DFT results

a single Cl adatom on Rh(100)
functional: RPBE
remark: the same calculation in r2SCAN+rVV10 missed its lab check on barriers
lowest hopping diffusion barrier: 0.092 eV

single Ru adatom on Ru(0001) with 1/4 ML of adsorbed Cl
functional: DFT (PBEsol)
remark: not checked against measurements; the adatom is metastable, as it's lower once it enters or rearranges the surface; it may sink or react before it hops; the added element's arrangement is assumed
lowest hopping diffusion barrier: 0.631 eV

In/GaN(10-10) (single adatom, bare surface)
functional: DFT (PBEsol)
remark: the same calculation in r2SCAN+rVV10 missed its lab check on barriers
lowest hopping diffusion barrier: 0.205 eV
hopping diffusion barrier along the second easiest direction: 0.816 eV

single Zn adatom on Si(100)-(2×1), with one OH and one H on each dimer, and every OH on the same side of the row
functional: DFT (PBEsol)
remark: the same calculation in r2SCAN+rVV10 missed its lab check on barriers; the adatom is only metastable, as it can react with the surface; the search for paths was incomplete; a saddle lies slightly off the traced path
lowest hopping diffusion barrier: 0.194 eV

single adsorbed tungsten atom on (111)-oriented gold strained 1.5% in biaxial tension
functional: r2SCAN+rVV10
remark: not checked against measurements; the adatom is metastable, as it's lower once it enters or rearranges the surface
lowest hopping diffusion barrier: 0.092 eV

a single V adatom on Pt(111)
functional: RPBE
remark: the same calculation in r2SCAN+rVV10 missed its lab check on barriers; functionals disagree on its spin
lowest hopping diffusion barrier: 0.377 eV
energy barrier for the exchange mechanism with a surface atom: 0.972 eV

S on 1L 1T-ZrS2 (one adsorbed atom)
functional: DFT (PBEsol)
remark: the same calculation in r2SCAN+rVV10 missed its lab check on barriers
lowest hopping diffusion barrier: 0.498 eV

a single Au adatom on bare rutile TiO2(110)
functional: r2SCAN+rVV10
remark: this method missed its lab check on barriers; depends on the slab's thickness
lowest hopping diffusion barrier: 0.220 eV